Simulation summary

formula & space group & case & method & remark & calculated band gap E$_g$ [eV] \\
\hline
CdSn5O6 & P4mm & on the lattice of MgSn5O6 & AM05 & - & 0.00 \\
Pb$_3$ZrTi$_2$O$_9$ & P4/mmm & - & PBE & - & 1.53 \\
Mg$_2$SnGeO$_6$ & R3 & fixed Mg$_2$TiGeO$_6$ cell & PBE & - & 3.85 \\
Ga$_5$AlSb$_6$ & Cm & - & PBEsol & - & 0.00 \\
Sr2N & R-3m & - & rSCAN & - & 0.00 \\
TiSiO$_4$ (titanium orthosilicate) & Cmmm & - & GW (G0W0 from PBE) & - & 2.79 \\
TiSnS4 & P3m1 & - & HSE06 & - & 1.20 \\
SnSi$_5$ & P3m1 & +3.6% [0001]/[11$\bar{2}$0] shear strain & r²SCAN & doubtful: the gap is so narrow that the bands may be crossed or inverted & 0.08 \\
W$_4$SSe$_7$ & P3m1 & under uniaxial strain of -3% in the [11$\bar{2}$0] direction & HSE06@PBE & - & 1.17 \\
Ag2TaNbO6 & R3 & +1.5% biaxial strain in the (0001) plane & HSE06 & - & 3.38 \\
GeBiSbSe4 & - & sheet & PBE & - & 0.00 \\
In$_3$GaTeSe$_3$ & P3m1 & +0.75% [11$\bar{2}$0]/[1$\bar{1}$00] shear strain & PBE+D3(BJ) & doubtful: the gap is so narrow that the bands may be crossed or inverted & 0.11 \\